Calculated properties

1. Hf7TiO16 (space group P1): r2SCAN meta-GGA (remark: signs depend on the cell's orientation) frequency-doubling coefficient d31 -0.51 pm/V, frequency-doubling coefficient d14 -0.42 pm/V, frequency-doubling coefficient d32 0.37 pm/V, frequency-doubling coefficient d33 0.15 pm/V
2. Ag2Cs2Se4Th (space group C2/m): r²SCAN+rVV10 1D u_rms(Cs) at 298 K 0.136 angstrom, 1D u_rms(Ag) at 298 K 0.141 angstrom, 1D u_rms(Th) at 298 K 0.092 angstrom, 1D u_rms(Se) at 298 K 0.109 angstrom
3. wurtzite boron phosphide: r2SCAN meta-GGA constant-volume specific heat capacity at 298 K 0.692 kJ/(kg K)
4. Sr3MgPdO6 (space group R-3c), holes: r²SCAN + spin-orbit coupling thermoelectric power at 300 K and a carrier density of 1e+18 cm⁻³ 718 μV/K, thermoelectric power at 300 K and a carrier density of 1e+19 cm⁻³ 520 μV/K, thermoelectric power at 300 K and a carrier density of 1e+20 cm⁻³ 322 μV/K, thermoelectric power at 300 K and a carrier density of 1e+21 cm⁻³ 128 μV/K
5. ZrMo2O8 (space group Pmn21), O 1s core level: HSE06 hybrid DFT core-level binding energy referenced to the VBM 526.55 eV
6. Ga2O5Ti (space group C2/c), mobile electrons: HSE06 + spin-orbit coupling maximum power factor per unit relaxation time (PF/τ) at 300 K 12 ×10¹⁰ W/(m K² s), maximum power factor per unit relaxation time (PF/τ) at 600 K 22 ×10¹⁰ W/(m K² s), maximum power factor per unit relaxation time (PF/τ) at 900 K 29 ×10¹⁰ W/(m K² s)
7. AuCu3S2 (space group P1): r2SCAN meta-GGA calculated band gap of the nonpolar reference structure 0.37 eV
8. NiSiZr (space group Pnma): HSE06 + spin-orbit coupling intrinsic carrier density at 300 K 1.5e+20 cm⁻³, intrinsic carrier density at 600 K 2.2e+20 cm⁻³, intrinsic carrier density at 900 K 3.7e+20 cm⁻³